Relaxed structures from a DFT study of Mg on Ga's site next to O on P's site in GaP (F-43m)

They can include metastable forms, forms that only their symmetry keeps from distorting, and reference structures, such as a clean host or a free molecule. Many lattices were held, and may come from another functional. Learned potentials proposed many of the starting structures, and made any amorphous part.

A supercell with the defect (107 Ga, 1 Mg, 1 O and 107 P atoms, charge -1, net moment 1 μB), relaxed in HSE06:
216
Lattice="0 0 16.3558 0 16.3559 0 -16.3559 0 0" pbc="T T T"
Ga -10.904 0.005 -0.001
Ga -5.44 0.006 0.007
Ga -0.002 0.002 -0.001
Ga -13.631 2.728 0.004
Ga -8.174 2.728 0.003
Ga -5.428 5.455 0.031
Ga 0.002 5.468 0.035
Ga -2.705 8.182 0.021
Ga -16.348 10.897 0.007
Ga -5.447 10.902 0.002
Ga -8.17 13.634 0
Ga -2.72 13.625 0.006
Ga -2.71 2.787 0.067
P -12.249 4.087 1.348
P -14.95 6.822 1.349
P -15.002 1.362 1.356
P -9.536 1.361 1.365
P -4.081 1.373 1.375
P -6.812 4.09 1.371
P -9.541 6.815 1.362
P -4.066 6.831 1.407
P -12.255 9.547 1.357
P -6.826 9.547 1.357
P -1.325 9.519 1.385
P -14.986 12.271 1.361
P -9.537 12.275 1.362
P -4.078 12.254 1.368
P -12.268 15.001 1.363
P -6.804 14.992 1.367
P -1.363 14.994 1.367
P -1.373 4.182 1.471
Ga -13.635 0.01 2.727
Ga -8.172 -0.001 2.728
Ga -2.715 0.01 2.74
Ga -16.325 2.749 2.74
Ga -10.909 2.722 2.725
Ga -5.451 2.727 2.738
Ga -13.627 5.422 2.722
Ga -8.183 5.45 2.73
Ga -10.91 8.173 2.73
Ga -5.474 8.184 2.719
Ga -13.61 10.918 2.722
Ga -8.181 10.907 2.728
Ga -2.705 10.882 2.721
Ga -16.353 13.628 2.727
Ga -10.897 13.643 2.725
Ga -5.442 13.622 2.728
Ga -16.31 8.141 2.763
Ga -2.749 5.557 2.91
P -12.284 1.378 4.094
P -6.817 1.36 4.096
P -1.366 1.382 4.095
P -15.034 4.148 4.075
P -9.547 4.086 4.091
P -4.11 4.07 4.13
P -12.275 6.817 4.086
P -6.82 6.809 4.095
P -9.541 9.542 4.088
P -4.066 9.497 4.072
P -14.95 9.555 4.082
P -6.799 12.25 4.091
P -12.251 12.283 4.089
P -1.358 12.257 4.088
P -14.997 14.996 4.09
P -9.534 14.997 4.093
P -4.085 14.99 4.09
O -1.888 6.621 4.285
Mg -0.326 5.749 5.168
Ga -2.75 7.996 5.348
Ga -10.919 0.003 5.446
Ga -13.681 2.779 5.418
Ga -10.917 5.455 5.449
Ga -16.354 10.869 5.435
Ga -5.428 10.872 5.449
Ga -13.639 13.625 5.45
Ga -2.72 13.623 5.449
Ga -0.006 0.013 5.45
Ga -8.193 2.717 5.455
Ga -2.729 2.722 5.507
Ga -5.482 5.427 5.477
Ga -13.627 8.182 5.482
Ga -8.183 8.174 5.453
Ga -10.897 10.912 5.453
Ga -8.17 13.621 5.45
Ga -5.458 16.344 5.456
P -1.373 9.433 6.722
P -4.109 1.339 6.827
P -15.003 1.384 6.807
P -9.556 1.357 6.819
P -12.287 4.097 6.807
P -6.842 4.069 6.834
P -1.379 4.11 6.794
P -15.032 6.83 6.758
P -9.547 6.813 6.817
P -4.11 6.774 6.833
P -6.812 9.533 6.814
P -12.249 9.556 6.817
P -4.079 12.249 6.808
P -15.004 12.251 6.808
P -9.535 12.27 6.817
P -12.278 14.993 6.814
P -6.816 14.981 6.819
P -1.364 14.991 6.814
Ga -0.037 2.758 8.145
Ga -13.68 5.485 8.125
Ga -2.71 10.836 8.117
Ga -13.646 0.014 8.165
Ga -10.925 2.734 8.169
Ga -5.458 2.715 8.189
Ga -8.193 5.449 8.187
Ga -2.729 5.397 8.182
Ga -16.325 8.163 8.155
Ga -10.909 8.179 8.182
Ga -5.451 8.166 8.177
Ga -13.631 10.9 8.176
Ga -8.174 10.901 8.176
Ga -10.908 13.632 8.174
Ga -5.444 13.616 8.176
Ga -0.003 13.621 8.171
Ga -8.183 16.351 8.178
Ga -2.727 16.352 8.184
P -12.278 1.365 9.539
P -6.823 1.354 9.55
P -1.363 1.367 9.537
P -15.003 4.097 9.52
P -9.556 4.085 9.547
P -12.284 6.81 9.526
P -6.817 6.808 9.544
P -1.366 6.809 9.522
P -15.002 9.548 9.541
P -9.536 9.539 9.543
P -4.081 9.528 9.53
P -1.371 12.233 9.509
P -12.269 12.27 9.538
P -6.811 12.261 9.543
P -15 14.994 9.534
P -9.545 14.991 9.542
P -4.088 14.982 9.544
P -4.109 4.077 9.565
Ga -10.91 0.004 10.899
Ga -0.007 0.003 10.9
Ga -13.646 2.739 10.89
Ga -8.183 2.726 10.908
Ga -2.727 2.72 10.908
Ga -5.458 5.448 10.916
Ga -10.92 5.457 10.9
Ga -0.006 5.454 10.891
Ga -13.635 8.177 10.893
Ga -8.172 8.176 10.904
Ga -2.715 8.164 10.894
Ga -10.904 10.905 10.899
Ga -5.439 10.896 10.898
Ga -0.002 10.904 10.901
Ga -13.633 13.635 10.897
Ga -8.176 13.628 10.902
Ga -2.72 13.611 10.892
Ga -5.45 16.351 10.909
P -15 1.37 12.265
P -9.545 1.361 12.269
P -4.088 1.359 12.277
P -12.278 4.09 12.267
P -6.816 4.085 12.279
P -1.364 4.09 12.268
P -14.997 6.814 12.263
P -9.534 6.811 12.263
P -4.085 6.814 12.27
P -12.268 9.541 12.259
P -6.804 9.537 12.268
P -1.363 9.537 12.265
P -14.996 12.272 12.262
P -9.539 12.266 12.265
P -4.083 12.26 12.268
P -12.269 14.995 12.264
P -6.814 14.989 12.27
P -1.368 14.993 12.267
Ga -13.633 0.007 13.625
Ga -8.176 0.002 13.632
Ga -2.72 0.011 13.648
Ga -10.908 2.73 13.627
Ga -5.444 2.728 13.643
Ga -0.003 2.732 13.639
Ga -13.639 5.454 13.635
Ga -8.17 5.454 13.638
Ga -2.72 5.455 13.636
Ga -16.353 8.177 13.631
Ga -10.897 8.179 13.616
Ga -5.442 8.176 13.638
Ga -13.63 10.907 13.623
Ga -8.17 10.904 13.626
Ga -2.72 10.898 13.635
Ga -10.903 13.633 13.627
Ga -5.444 13.629 13.63
Ga -0.001 13.632 13.628
P -12.269 1.366 14.99
P -6.811 1.361 14.999
P -1.371 1.395 15.027
P -15.004 4.096 15.009
P -9.535 4.087 14.989
P -4.08 4.096 15.01
P -12.251 6.815 14.977
P -6.799 6.813 15.01
P -1.358 6.816 15.002
P -14.986 9.543 14.989
P -9.537 9.542 14.985
P -4.078 9.535 15.006
P -12.266 12.27 14.989
P -6.808 12.267 14.993
P -1.357 12.265 14.995
P -14.996 14.997 14.987
P -9.539 14.994 14.994
P -4.083 14.991 15
Ga -10.897 5.451 16.348
Ga -13.61 8.182 16.342
Ga -8.181 8.176 16.353
Ga -10.897 10.908 16.352
Ga -13.63 13.636 16.353
